Simulation summary

Formula, Space group, Case, Method, Remark, HSE06 mean hole effective mass mh* [m_0]
Y2AsN3, Cm, -, "HSE06 with spin-orbit coupling where it matters, averaged at 300 K, over all directions", -, 0.72
Al1 C3 N1 Si3, No. 160, -, "HSE06 with spin-orbit coupling where it matters, averaged at 300 K, over all directions", -, 1.20
rock-salt ytterbium monotelluride, -, -, "HSE06 with spin-orbit coupling where it matters, averaged at 300 K", -, 1.20
Ca1 H6 O6 Sn2, No. 148, -, "HSE06 with spin-orbit coupling where it matters, averaged at 300 K, over all directions", -, 0.91
Cu2 La1 Li1 O4, No. 139, -, "HSE06 with spin-orbit coupling where it matters, averaged at 300 K", without spin-orbit coupling, 0.67
Cl6 H6 O2 Te1, No. 148, -, "HSE06 with spin-orbit coupling where it matters, averaged at 300 K, over all directions", -, 3.61
As2 K1 P1 Zn4, No. 123, -, "HSE06 with spin-orbit coupling where it matters, averaged at 300 K", -, 0.72
Ga2S3, R-3m, -, "HSE06 with spin-orbit coupling where it matters, averaged at 300 K, over all directions", -, 0.77
Zn4In2As3I5, Pmm2, carriers: both, "HSE06 with spin-orbit coupling where it matters, averaged at 300 K", -, 0.25
ordered Sr2.5Ca0.5PbO4, No. 121, carriers: holes, "HSE06 with spin-orbit coupling where it matters, averaged at 300 K, over all directions", -, 0.29
As2 Mg2 Sr1, No. 164, -, "HSE06 with spin-orbit coupling where it matters, averaged at 300 K", -, 0.58
O3 Sn1 Ti1, No. 87, -, "HSE06 with spin-orbit coupling where it matters, averaged at 300 K, over all directions", -, 0.85